Simulation summary

Calculations on the cubic GaAs(110)/tetragonal CuGaSe2(110) interface with HSE06 yield a valence band discontinuity ΔEv (positive if higher in GaAs) of 0.28 eV.

With r2SCAN+rVV10 with HSE06 band edges, we obtain for the cubic ZnS(100)/tetragonal Ca4Sb2O(001) interface a valence band discontinuity ΔEv (positive if higher in ZnS) of -1.88 eV and a conduction band discontinuity ΔEc (positive if higher in ZnS) of 0.16 eV.